DFT results

Crystal & Space group & System & Method & Remark & Result \\
\hline
the Σ9 (111)/(-1-15)[1-10] asymmetric tilt grain boundary in fcc Au & - & - & PBEsol + Landauer transport & the same calculation in r2SCAN missed its lab check & area-specific resistance 0.265 fΩ m²; R̄ (incident from (111) grain) 16.8 %; R̄ (incident from (-1-15) grain) 20.2 %; G/A (Landauer) 0.6998 ×10¹⁵ S/m² \\
bare Ge(100) in the p(2×2) buckled-dimer reconstruction & - & O atom (in C5MoO5; bonded to C; one of 5 alike) of reacted Mo(CO)6 (split into C5MoO5 (on Ge) and CO (on Ge)), surface coverage 0.78 nm⁻² & r²SCAN ΔSCF on r²SCAN+rVV10 geometries & not checked against measurements; other products may be lower; less sure, as electrons probably drifted into a level that the hole pulls down & core-level O 1s binding-energy shift (relative to O bonded to C in gaseous hexacarbonylmolybdenum) -1.96 eV; final-state (screening) part of the O 1s shift (relative to O bonded to C in gaseous hexacarbonylmolybdenum) -1.79 eV \\
La-Co-Al compound LaCoAl₄ & Pmma, orthorhombic & r2SCAN-relaxed structure, b < c < a & r²SCAN + spin-orbit coupling + Boltzmann transport with a constant mean free path & the same calculation in r2SCAN missed its lab check & 295 K Hall concentration (unsigned, from the mean Hall coefficient) 2.13 ×10²² cm⁻³; Hall mobility at 295 K divided by the mean free path in nm 0.467 cm² V⁻¹ s⁻¹ \\
the gas-phase reaction AsH2(tBu) → AsH + isobutane & - & - & PBE0-D3(BJ) & not checked against measurements; the products need a change of spin & single-step barrier height in enthalpy at 298 K 198.0 kJ/mol; single-step entropy of activation, ΔS‡, at 298 K and 1 bar 5 J/(mol K) \\
bare monoclinic HfO2(-111) & - & reaction Hf(acnac)* + Hacnac(g) → Hf(acnac)2* + H* (on O) (acnac = 4-iminopent-2-en-2-olate) at a top Hf atom (originally bonded to 6 O), 1.31 nm² cell & ωB97M-V//r²SCAN+rVV10 & not checked against measurements; a state may be metastable & reaction energy of the ligand's uptake -1.78 eV \\
surface obtained from the bare (111) face of bixbyite-structured In₂O₃ by exchanging 3.4 O per nm² for 2 Cl apiece & - & reaction O(surface) + 2 HCl(g) → 2 Cl(surface) + H2O(g), simulation cell with a 1.78 nm² cross-section parallel to the surface & HSE06//r²SCAN+rVV10 & not checked against measurements; a rebuilt layer, which a real surface needn't reach & integral reaction energy at this coverage, averaged from zero coverage -2.01 eV; mean reaction energy between 1.7 nm⁻² and this coverage -1.24 eV \\
amorphous InGaZnO4 (cooled at 3 K/ps) & - & Ga atom (with a share of the trapped electrons; neighbours O at 1.89, 1.91 and 1.95 Å; nearest metal Ga at 2.57 Å; 1.49 Å from the defect) at an O vacancy (charge 0; the missing O was bonded to 1 In and 2 Ga; nearest metals Ga at 1.5 Å, Ga at 1.7 Å, In at 2.4 Å, In at 3.2 Å and Ga at 3.6 Å) & r²SCAN & such values missed their lab check; a learned potential made the glass; the sign means little, as η is near 1 & ⁷¹Ga C_Q -16.4 MHz; quadrupolar asymmetry parameter η_Q 0.95 \\
oxidative attack of H₂O₂ on the Si–Si bond of the SiGe model cluster Si(GeH₃)₂(OH)-SiH₃ in aqueous solution & - & extra explicit H2O: 3, etchant: 1 mol/L, reaction type: multistep oxidation & LC-ωPBE-D3(BJ)/SMD//B3LYP-D4 & this method missed its lab check; in ωB97M-V/SMD it lies below a neighboring minimum, so is no barrier from that side & Gibbs free energy of the first transition state (Si-O bond formation and H transfer) relative to the separated reactants at 25 °C 77.7 kJ/mol \\
InAs (indium arsenide) & F-43m, cubic & slip by 1/2[1-10] on the (111) plane, shuffle plane, 2% in-plane biaxial compression & r²SCAN & not checked against measurements & unstable SFE with both in-plane and out-of-plane relaxation 724 mJ/m²; normalized displacement at the GSFE curve maximum, with sideways relaxation also allowed 0.5 \\
the reaction SiHI3* → SiHI2* + I* on Si-terminated IrSi(011) (axes b < a < c) & - & - & harmonic transition-state theory on rev-vdW-DF2 & this method missed its lab check on barriers; it probably has a faster way to split; a reactant or product has no intact minimum & common logarithm of the rate constant of the back reaction in s⁻¹ per site, at 300 °C and unit coverages -5.7 \\
Si(100)-(2×1), with one H on each dimer atom & - & etch step (*Si)2(*SiH)SiH + HCl(g) → (*Si)(*SiH)SiHCl + *SiH (HCl breaking the Si-Si back bond; doped with As; As in place of a subsurface Si, two bonds from the site), 1.18 nm² cell & HSE06-D3(BJ)//r²SCAN+rVV10 & not checked against measurements; a state is metallic, and so sensitive to the k-mesh; its electronic state is in doubt & adsorption energy of the pre-reaction complex (negative if exothermic) -0.22 eV; net energy change from non-interacting reactants to product at the preferred site among those tested -0.15 eV \\
a vacancy of Nb in amorphous NbN & - & mean over sites & r²SCAN & not checked against measurements; a learned potential made the glass; sites were chosen for an easy hop of the host's atom & vacancy formation energy relative to bulk Nb 1.42 eV \\